Computed values

compound & case & method & remark & result \\
\hline
wz-ZnO(10-10) surface, modified from bare by replacing O with 2 F (4.5 nm⁻²) & recoil ejection of ZnF from the surface, outward-normal kick to the whole ZnF group incl. shared ligands, 1 Zn-O, 4 Zn-F and 1 F-Zn bonds to the surface, Zn 0.88 Å below the highest atom, 1.34 nm² cell, 0 K, one trajectory, 7.219 eV recoil, departing fragment = kicked atoms plus ligands that stayed on them, minus any that broke away & r2SCAN molecular dynamics & may be off, as the trajectory didn't conserve energy well & out-of-plane kinetic energy of the departing fragment at 14.16 fs 6.41 eV; out-of-plane kinetic energy of the departing fragment at 27.95 fs 5.45 eV; out-of-plane kinetic energy of the departing fragment at 42.36 fs 4.53 eV; out-of-plane kinetic energy of the departing fragment at 58.47 fs 3.38 eV; out-of-plane kinetic energy of the departing fragment at 79.42 fs 2.20 eV; out-of-plane kinetic energy of the departing fragment at 100.42 fs 1.82 eV \\
reconstructed clean monoclinic HfO₂(001) in which each replaced O then gave way to 2 Cl, at 2.8 per nm² & recoil ejection of Hf from the surface, kick along the outward normal to the Hf atom, which has 4 Hf-O and 2 Hf-Cl bonds to the surface and lies 3.39 Å below the highest atom, 1.06 nm² cell at 0 K, one trajectory after a recoil of 15.22 eV, the departing fragment being the kicked atoms with any ligands that hung on them, less any that have broken away & r2SCAN molecular dynamics & may be off, as the trajectory didn't conserve energy well & out-of-plane kinetic energy of the departing fragment at 192.31 fs 0.78 eV; out-of-plane kinetic energy of the departing fragment at 291.3 fs 1.04 eV; out-of-plane kinetic energy of the departing fragment at 354.3 fs 0.17 eV; out-of-plane kinetic energy of the departing fragment at 405.3 fs 1.12 eV; out-of-plane kinetic energy of the departing fragment at 483.82 fs 0.95 eV; out-of-plane kinetic energy of the departing fragment at 549.82 fs 0.37 eV \\
β-Si₃N₄(0001) (clean, reconstructed surface) & recoil ejection of Si from the surface, kick along the outward normal to the Si atom, which has 3 Si-N bonds to the surface and lies 0.66 Å below the highest atom, 1.50 nm² cell at 0 K, one trajectory after a recoil of 17.81 eV, the departing fragment being the kicked atoms with any ligands that hung on them, less any that have broken away & r2SCAN molecular dynamics & - & out-of-plane kinetic energy of the departing fragment at 4.96 fs 15.85 eV; out-of-plane kinetic energy of the departing fragment at 10.27 fs 14.06 eV; out-of-plane kinetic energy of the departing fragment at 14.92 fs 12.62 eV; out-of-plane kinetic energy of the departing fragment at 20.92 fs 10.17 eV; out-of-plane kinetic energy of the departing fragment at 27.77 fs 7.27 eV; out-of-plane kinetic energy of the departing fragment at 34.46 fs 5.13 eV \\